RPBE//rev-vdW-DF2 predicts that cleavage of hydrogen from surface-bound (CH3)3CNH2, with (CH3)3CNH and H both staying adsorbed, on tetragonal MoSi2(112) terminated by silicon has a barrier height from the adsorbed reactant to the transition state of 1.08 eV and a transition-state energy relative to the gas-phase reactant of 0.53 eV.